When bilayer nickelate La-326 is calculated with r²SCAN+U, the mean atoms-in-molecules (AIM) basin volume for La is 17.8 Å3, the mean atoms-in-molecules (AIM) basin volume for Ni is 12.0 Å3 and the mean atoms-in-molecules (AIM) basin volume for O is 12.9 Å3.
When CeYCu<sub>2</sub>O<sub>2</sub>Se<sub>2</sub> (P4mm, no. 99) is calculated with DFT-r2SCAN, the electric field gradient V<sub>zz</sub> at O is -1.23 ×10²¹ V/m², the EFG asymmetry parameter η at the O site is 0.21, the O quadrupolar coupling constant C<sub>Q</sub> (absolute value) is 0.763 MHz and the max. NQR freq. (O) is 0.227 MHz.
When the 197Au Mössbauer resonance in V<sub>6</sub>PtAu (Pm-3, no. 200) is calculated with DFT-r2SCAN, the nuclear quadrupole splitting of Au is 0.00 mm/s, the electric field gradient V<sub>zz</sub> at Au is 0.021 ×10²¹ V/m² and the EFG asymmetry parameter η at the Au site is 0.00.
We ran DFT-r2SCAN on Ti<sub>3</sub>RhPd<sub>2</sub> (Pmmm, no. 47) and found that its magnetisation μ<sub>0M</sub> is 0.27 T and its P(E<sub>F</sub>) is 14 %.
When RbInH<sub>2</sub> (Pnma, no. 62) is calculated with r²SCAN shifted to the HSE06 gap, the index of refraction at 589 nm is 3.58.
We ran r²SCAN with spin–orbit coupling on CoRuIr<sub>6</sub> (P4/mmm, no. 123) and found that its MAE/V is 2.22 MJ/m³ and its MAE is 1.5 meV per magnetic atom.
We ran r²SCAN with spin–orbit coupling on K2TcBr5Cl (I4mm) and found that its orbital moment per Tc atom (M ∥ c) is 0.033 Bohr magnetons and its m<sub>orb</sub>(Tc) for M ∥ [1 −1 0] is 0.015 Bohr magnetons.
When Mn<sub>2</sub>PdPt<sub>5</sub> (Pbam, no. 55) is calculated with DFT-r2SCAN, the electric field gradient V<sub>zz</sub> at Pd is -1.12 ×10²¹ V/m².
When tetragonal Mo<sub>2</sub>N (100) deposited on cubic LaNi<sub>2</sub> (111) is calculated with r²SCAN+rVV10, the contact potential is 0.79 eV.
We ran DFT-r2SCAN on wurtzite GeSi and found that its maximum Pockels coefficient r<sub>max</sub> is 0.07 pm/V, its maximum electro-optic figure of merit n³r is 3.31 pm/V and its largest n³r divided by the dielectric constant along the field is 0.25 pm/V.
We ran r²SCAN+rVV10 on hexagonal NdGa<sub>2</sub> (0001) deposited on cubic BP (111)B and found that its minimum distance across the interface d<sub>min</sub> is 2.19 angstrom and its interface dipole potential step ΔV is -1.35 eV.
We ran r²SCAN with spin–orbit coupling on Ni<sub>2</sub>CoSi (P2<sub>1</sub>/m, no. 11) and found that its MAE/V is 0.056 MJ/m³ and its MAE is 0.015 meV per magnetic atom.
When YCr<sub>2</sub>O<sub>6</sub> (P-31m, no. 162) is calculated with DFT-r2SCAN, the spin-wave stiffness constant D is 644 meV Å² and the exchange stiffness is 7.6 pJ/m.
When MnNi<sub>12</sub>Ge<sub>3</sub> (P4/mmm, no. 123) is calculated with r²SCAN with spin–orbit coupling, the orbital moment per Mn atom (M ∥ c) is 0.013 Bohr magnetons and the orbital contribution to the Mn magnetic moment with spins oriented along the a axis is 0.015 Bohr magnetons.
We ran DFT-r2SCAN on Sn<sub>3</sub>GeO<sub>5</sub> (P2<sub>1</sub>, no. 4) and found that its √⟨u²⟩ per Cartesian component for Sn at 298 K is 0.116 angstrom, its √⟨u²⟩ per Cartesian component for Ge at 298 K is 0.082 angstrom and its √⟨u²⟩ per Cartesian component for O at 298 K is 0.112 angstrom.
We ran r²SCAN+U+rVV10 on MoS<sub>2</sub>Cl<sub>3</sub> (P2<sub>1</sub>/c, no. 14) and found that its enthalpy of formation is -0.68 eV per atom.